Task: estimate the RPBE//rev-vdW-DF2 result for the reaction SiH2Cl2* → SiHCl2* + H* on Si-terminated PtSi(011) (axes b < a < c) precovered with 3.8 CH3 per nm² (periodic surface cell of 1.58 square nanometres) (remark: the reactant is unbound in this method, so this means little).
Answer: barrier height from the adsorbed reactant to the transition state 0.37 eV

Q: What does LDA give for wurtzite GaN co-doped with Zn (8.33% of cation sites) and Hf (8.33% of cation sites) ((0001) film, +2% biaxial strain, Ga40Zn4Hf4N48 SQS cell, homogeneous polarization switching via the h-BN-like structure) (remark: the same calculation in r2SCAN+rVV10 missed its lab check; real films switch at far lower fields)?
A: The intrinsic coercive field from the maximum slope of the switching path, forward is 30.0 MV/cm and the backward intrinsic coercive field (maximum-slope estimate from the switching path) is 30.1 MV/cm.

Q: What does LDA on r²SCAN+rVV10 geometries give for a freestanding Hf0.5Zr0.5O2 membrane with (111) faces and 6 cation layers, derived from the polar oIII polymorph (Pca2_1) (polar axis ∥ c, Hf–Zr alternating planes, 1×2 cell, 2(OH⁻ on +P face + H⁺ on −P face), 2 Y on Hf and 1 V_O per 91 Å² cell, dopants at the −P surface, in its outermost cation layer) (remark: the same calculation in r2SCAN+rVV10 missed its lab check; includes a lasting rearrangement of the host)?
A: The Y segregation energy relative to the slab centre (negative if favourable) is -1.286 eV per Y.

Task: estimate the HISS result for a zinc atom occupying a gallium lattice site paired with a gallium-site vacancy in cubic gallium(III) arsenide (net magnetization 0 μB (q = -2), 1 μB (q = -3)) (remark: the same atoms are lower as another defect; the spin is unsure; a lower electronic state was found; the pair isn't bound at some charges; such values missed their lab check).
Answer: Franck-Condon photoionization energy for electron release from charge -3 1.26 eV and vertical PL energy, valence band hole captured by the defect at q = -3 0.45 eV

Q: What does r²SCAN+rVV10 give for a surface O atom (bonded to Si, and to Ti of the adsorbate; 0.2 Å below the adsorbate-free surface's top heavy atom) beside the adsorbed product of the step O-Ti(C5Me5)(OMe)2* + O3 → O-Ti(OMe)2(C5Me5O3)* (earlier: Ti(C5Me5)(OMe)3 binds at O-H and loses OMe as MeOH) on SiO2(101) (α-cristobalite, single SiOH: 4.9 nm⁻²) (adsorbed at a surface density of 0.61 × 10¹⁴ per cm²) (remark: the product may have lower forms)?
A: The oxygen–silicon bond length is 1.62 Å and the oxygen–titanium bond distance to the adsorbate is 1.82 Å.

Q: What does HSE06 give for the palladium interstitial in dysprosia in Ia-3, no. 206 (remark: a lower state may be missing; less sure for a partly filled d or f shell; the host's gap may be too narrow; this method missed its lab check)?
A: The trap level Et − Ev (4+/3+) is 0.63 eV, the trap depth Ec − Et (4+/3+) is 4.83 eV, the trap level Et − Ev (3+/2+) is 1.02 eV, the trap depth Ec − Et (3+/2+) is 4.44 eV, the trap level Et − Ev (2+/+) is 1.97 eV and the trap depth Ec − Et (2+/+) is 3.49 eV.

Task: estimate the r²SCAN ΔSCF on r²SCAN+rVV10 geometries result for a C atom (in C9H17N2Zr; bonded to 3 H and N; one of 4 alike) of the adsorbed product of the step ZrCp(NMe2)3 → Zr(C5H5)(NMe2)2* + NMe2* on clean TiN(100) (adsorbed at a surface density of 0.86 × 10¹⁴ per cm²) (remark: its lab check passed, but had no case like this; the program warned about the relaxation's electronic state; the product may have lower forms; the hole is probably overscreened in this small cell).
Answer: BE(C 1s) relative to the Fermi edge with single-line experimental calibration 286.47 eV

Task: estimate the TASK on r²SCAN geometries result for InAlP2 in the P-4m2 structure with 12.5% Cd occupancy of the Al sublattice (1.4×10²¹ cm⁻³) (non-SOC calculation, ordered alloy host at its undoped r2SCAN lattice constants, periodic neutral impurity array) (remark: the same calculation in HSE06 missed its lab check; the band is ill-defined at some k-points; the mass is rough, as the band is strongly mixed).
Answer: hole conductivity effective mass 0.660 m0 and unscreened free-carrier plasma energy 1.69 eV